Q: What does PBEsol give for fcc-Rh(111)/O/fcc-Rh(111) with an interfacial O areal density of 3.6 nm⁻² (stack given from the bottom upwards, close-packed rows parallel, two leads in alignment) (remark: the same calculation in r2SCAN missed its lab check; an idealized interface)?
A: The work of separation at the weakest cut is 3.58 J/m2.

Task: estimate the HSE06 on r2SCAN geometries result for an O atom (bonded to 3 In; 3.69 Å from the defect) at an O vacancy holding one H (charge -1; as H on metal; the missing O was bonded to 3 In and 1 Ga; nearest metals In at 1.6 Å, In at 1.7 Å, In at 2.5 Å, In at 3.3 Å and In at 3.4 Å) in amorphous InGaZnO_x (In/Ga/Zn molar ratio 4/1/1) (remark: such values missed their lab check; a learned potential made the glass; it may ionize in a larger cell; metals trap two of the electrons, and in HSE06 such forms are almost never as stable as charge +1).
Answer: ¹⁷O QCC (C_Q) 6.12 MHz

Task: estimate the r2SCAN+rVV10 on rescaled rev-vdW-DF2 geometries result for substitutional Cu at a site 4.6 Å below the W(100) surface (remark: the same calculation in rev-vdW-DF2 missed its lab check on pure metals).
Answer: substitutional energy of Cu at the W site (μ_Cu and μ_W from the pure solids) 1.77 eV

Q: What does LAK on r2SCAN geometries give for a Zn atom (bonded to 4 O; 2.86 Å from the defect) at an O vacancy holding one H (charge -1; as H on metal; the missing O was bonded to 3 In and 1 Zn; nearest metals In at 2.1 Å, Zn at 2.3 Å, In at 2.5 Å, In at 2.8 Å and Ga at 3.0 Å) in amorphous InGaZnO4 (remark: such values missed their lab check; a learned potential made the glass; it may ionize in a larger cell; metals trap two of the electrons, and in HSE06 such forms are almost never as stable as charge +1; includes a lasting rearrangement of the glass)?
A: The C_Q (e²qQ/h) of ⁶⁷Zn is 18.5 MHz.

Q: What does transition-state theory on optB88-vdW//r2SCAN+rVV10 give for the reaction OH* + pyrrole → NC4H4* + H2O on model SiOCH: methylated a-SiO₂, 2.8 Si-CH₃ nm⁻², 1.4 OH nm⁻² (in-plane cell area 1.45 nm², pressure of the gas 10 Pa) (remark: not checked against measurements; one patch of a glass that a learned potential made; the slab may have a lower form)?
A: The Arrhenius activation energy for desorption of the gaseous product at 250 °C is 0.29 eV and the log10 of the desorption rate constant of the gaseous product in s⁻¹ at 250 °C is 11.9.

Task: estimate the RPBE on r2SCAN+rVV10 geometries result for one Au atom on free-standing graphene with a six-atom hole (one ring) whose 6 rim atoms each carry one F (remark: the same calculation in r2SCAN+rVV10 missed its lab check).
Answer: relative energy of the permeation transition state (reference: isolated atom) 2.10 eV and energy relative to an adatom on the pristine sheet at the transition state for passing through 1.89 eV

Task: estimate the ωB97M-V//ωB97X-D3(BJ) result for the gas-phase ion-pair formation e⁻ + ZrF(NMe2)2 → ZrF(NMe2)⁺ + NMe2⁻ + e⁻ (remark: not checked against measurements).
Answer: thermochemical reaction threshold ΔE(0 K) 9.60 eV

Q: What does HISS give for an O vacancy in cubic Y₂O₃ (net spin moment: 0 μB for charge +2, 1 μB for charge +1) (remark: such values missed their lab check)?
A: The Eem^vert (e⁻ capture, initial q = +2) is 1.72 eV and the vertical absorption energy for exciting an electron from the defect at charge +1 to the conduction band is 3.91 eV.

Task: estimate the HSE06 result for an In–In defect pair (In_Si–In_Si) in diamond cubic Si (charge -1, spin 1/2, about D3d symmetry, nucleus: Si with 4 Si at 2.34 to 2.36 Å, 5.83 Å from the atom with the most spin, mean of 6 alike).
Answer: Voronoi spin population of the atom 0.014 electrons, PAW-sphere s spin population of the atom 0.001 electrons, l = 1 component of the spin population in the atom's PAW sphere 0.005 electrons and d contribution to the site's PAW-sphere spin magnetisation 0.001 electrons

Q: What does B2GP-PLYP-D3(BJ)//ωB97X-D3(BJ) give for the dissociative attachment process e + POBr₂ → Br + POBr⁻ in the gas phase (remark: not checked against measurements)?
A: The thermochemical reaction threshold ΔE(0 K) is -0.46 eV.

Q: What does transition-state theory on ωB97M-V give for the gas-phase reaction AsH2Br → AsH + HBr (remark: not checked against measurements; spin-contaminated; the products need a change of spin)?
A: The log10[k∞(200 °C)/s⁻¹] is -11.3, the log10[k∞(300 °C)/s⁻¹] is -6.8 and the log10[k∞(400 °C)/s⁻¹] is -3.6.

Q: What does HSE06 give for the H interstitial in hexagonal BN (at the measured lattice, charge 0, spin 1/2, about C3v symmetry, nucleus: B with 3 N at 1.44 to 1.45 Å, 2.94 Å from the atom with the most spin, mean of 6 alike) (remark: this charge is never the stable one; in a test radical the isotropic part was over 25% off the all-electron value)?
A: The smallest-magnitude ¹¹B A-tensor principal component is -2.64 MHz, the ¹¹B principal hyperfine component A2 (intermediate in magnitude) is -4.06 MHz, the ¹¹B hyperfine tensor eigenvalue of largest magnitude is -5.36 MHz and the part of the ¹¹B hyperfine constant a_iso due to core-electron spin polarization is -0.07 MHz.